Simulation summary

* V3Si2O8 (P21/c), (10-2) surface: r2SCAN+rVV10 electron work function 4.57 eV